DFT-r2SCAN run on BaSrMg2 in Cm finished: unscreened plasma energy of the conduction electrons = 3.35 eV, minimum unscreened plasma energy over polarizations = 2.87 eV, position of the lowest plasmon resonance = 8.31 eV, localized surface plasmon resonance quality factor −ε_1/ε_2 at 633 nm = 0.69, solar absorptance of an opaque sample = 35 %, light transmittance τ_v of a 10 nm layer = 42 %
DFT-r2SCAN run on Sc4GaO in Cmcm finished: unscreened plasma energy of the conduction electrons = 2.35 eV, minimum unscreened plasma energy over polarizations = 1.85 eV, position of the lowest plasmon resonance = 9.27 eV, solar absorptance of an opaque sample = 49 %, light transmittance τ_v of a 10 nm layer = 27 %, hyperbolic bandwidth = 0.00 eV
DFT-r2SCAN run on Y3MgAgAu2Al2 in Amm2 finished: unscreened plasma energy of the conduction electrons = 3.79 eV, minimum unscreened plasma energy over polarizations = 2.45 eV, position of the lowest plasmon resonance = 12.95 eV, localized surface plasmon resonance quality factor −ε_1/ε_2 at 633 nm = 0.11, solar absorptance of an opaque sample = 40 %, light transmittance τ_v of a 10 nm layer = 25 %
DFT-r2SCAN run on Ru2MoGa in Fm-3m finished: unscreened plasma energy of the conduction electrons = 2.54 eV, position of the lowest plasmon resonance = 15.83 eV, solar absorptance of an opaque sample = 42 %, light transmittance τ_v of a 10 nm layer = 10 %, interband ε_2 averaged over 800–2500 nm = 28
DFT-r2SCAN run on Ir4SiP in P4/mmm finished: unscreened plasma energy of the conduction electrons = 8.46 eV, position of the lowest plasmon resonance = 22.67 eV, localized surface plasmon resonance quality factor −ε_1/ε_2 at 633 nm = 1.7, solar absorptance of an opaque sample = 27 %, light transmittance τ_v of a 10 nm layer = 51 %, hyperbolic bandwidth = 0.00 eV
DFT-r2SCAN run on La2MgPd in P4/mmm finished: unscreened plasma energy of the conduction electrons = 3.90 eV, minimum unscreened plasma energy over polarizations = 3.76 eV, position of the lowest plasmon resonance = 10.41 eV, localized surface plasmon resonance quality factor −ε_1/ε_2 at 633 nm = 0.15, solar absorptance of an opaque sample = 41 %, light transmittance τ_v of a 10 nm layer = 29 %
DFT-r2SCAN run on VBeH in Cmcm finished: unscreened plasma energy of the conduction electrons = 2.46 eV, minimum unscreened plasma energy over polarizations = 2.08 eV, position of the lowest plasmon resonance = 21.56 eV, localized surface plasmon resonance quality factor −ε_1/ε_2 at 633 nm = 0.13, solar absorptance of an opaque sample = 42 %, light transmittance τ_v of a 10 nm layer = 23 %
DFT-r2SCAN run on Y5Ir4In in P4/mmm finished: unscreened plasma energy of the conduction electrons = 3.96 eV, position of the lowest plasmon resonance = 11.38 eV, localized surface plasmon resonance quality factor −ε_1/ε_2 at 633 nm = 0.44, solar absorptance of an opaque sample = 39 %, light transmittance τ_v of a 10 nm layer = 39 %, hyperbolic bandwidth = 0.00 eV
DFT-r2SCAN run on Zr4RhPd in P4/mmm finished: unscreened plasma energy of the conduction electrons = 4.15 eV, minimum unscreened plasma energy over polarizations = 3.43 eV, position of the lowest plasmon resonance = 11.71 eV, localized surface plasmon resonance quality factor −ε_1/ε_2 at 633 nm = 0.10, solar absorptance of an opaque sample = 39 %, light transmittance τ_v of a 10 nm layer = 18 %
DFT-r2SCAN run on YGa6 in P4/nbm finished: unscreened plasma energy of the conduction electrons = 4.58 eV, minimum unscreened plasma energy over polarizations = 2.95 eV, position of the lowest plasmon resonance = 14.09 eV, localized surface plasmon resonance quality factor −ε_1/ε_2 at 633 nm = 0.04, solar absorptance of an opaque sample = 35 %, light transmittance τ_v of a 10 nm layer = 12 %
r2SCAN+rVV10 run on Ba2Pt in P-3m1 finished: unscreened plasma energy of the conduction electrons = 2.63 eV, minimum unscreened plasma energy over polarizations = 2.50 eV, position of the lowest plasmon resonance = 5.94 eV, localized surface plasmon resonance quality factor −ε_1/ε_2 at 633 nm = 0.32, solar absorptance of an opaque sample = 56 %, light transmittance τ_v of a 10 nm layer = 56 %
DFT-r2SCAN run on calcium digermanide in P-3m1 finished: unscreened plasma energy of the conduction electrons = 1.51 eV, position of the lowest plasmon resonance = 14.43 eV, solar absorptance of an opaque sample = 57 %, light transmittance τ_v of a 10 nm layer = 22 %, hyperbolic bandwidth = 0.00 eV, interband ε_2 averaged over 800–2500 nm = 3.2
DFT-r2SCAN run on Sr2Pd3GaGe4 in P-4m2 finished: unscreened plasma energy of the conduction electrons = 4.82 eV, minimum unscreened plasma energy over polarizations = 3.16 eV, position of the lowest plasmon resonance = 13.18 eV, localized surface plasmon resonance quality factor −ε_1/ε_2 at 633 nm = 0.52, solar absorptance of an opaque sample = 37 %, light transmittance τ_v of a 10 nm layer = 35 %
DFT-r2SCAN run on ZrSn3 in Cmcm finished: unscreened plasma energy of the conduction electrons = 3.61 eV, minimum unscreened plasma energy over polarizations = 2.30 eV, position of the lowest plasmon resonance = 14.85 eV, localized surface plasmon resonance quality factor −ε_1/ε_2 at 633 nm = 0.01, solar absorptance of an opaque sample = 36 %, light transmittance τ_v of a 10 nm layer = 14 %
DFT-r2SCAN run on Rh4ZnIn3 in P4/mmm finished: unscreened plasma energy of the conduction electrons = 4.49 eV, minimum unscreened plasma energy over polarizations = 4.18 eV, position of the lowest plasmon resonance = 12.96 eV, solar absorptance of an opaque sample = 45 %, light transmittance τ_v of a 10 nm layer = 26 %, hyperbolic bandwidth = 0.00 eV
DFT-r2SCAN run on La2RuPd3Ge4 in P-4m2 finished: unscreened plasma energy of the conduction electrons = 3.93 eV, minimum unscreened plasma energy over polarizations = 1.69 eV, position of the lowest plasmon resonance = 13.52 eV, localized surface plasmon resonance quality factor −ε_1/ε_2 at 633 nm = 0.21, solar absorptance of an opaque sample = 43 %, light transmittance τ_v of a 10 nm layer = 31 %